At the r2SCAN+rVV10 level, Y,Ti-codoped polar orthorhombic (Pca2_1) Hf0.5Zr0.5O2 with Y on 12.5% and Ti on 6.25% of the cation sites and compensating vacancies on 3.12% of the O sites (zero stress, single Hf13Zr13Y4Ti2O62 SQS, lowest-energy unconstrained switching path found, 32 f.u. reversed) (remark: not checked against measurements) shows a switching barrier of 57.5 meV per formula unit.
At the PBE0-D3(BJ)//ωB97X-D3(BJ) level, Cl atom loss from gaseous C2HCl3 to form CHClCCl (parent molecule: trichloroethylene) (remark: not checked against measurements) shows a bond dissociation energy at 0 K of 3.78 eV.
According to DD-PBE0, STHs (O-O peroxide defect, q = +2) in a-Ga-Zn-O (Ga/Zn = 1/5) (VBM-site average, E_F = E_CBM, vs. defect-free film) (remark: a learned potential made the glass; not checked against measurements, and a related check on crystals missed) has a formation energy (charge +2) of 4.79 eV.
According to LAK on r2SCAN geometries, an O atom (bonded to 2 In and 2 Zn; 3.98 Å from the defect) at interstitial H (charge -1; as a hydroxyl; nearest metals In at 2.5 Å, In at 2.7 Å, Zn at 2.8 Å, Zn at 2.8 Å and In at 2.9 Å) in amorphous In-Ga-Zn oxide (In:Ga:Zn = 2:1:1) (remark: such values missed their lab check; a learned potential made the glass; the structure isn't a minimum in HSE06; metals trap two of the electrons, and in HSE06 such forms are almost never as stable as charge +1; includes a lasting rearrangement of the glass) has a quadrupole coupling C_Q of ¹⁷O of 1.42 MHz.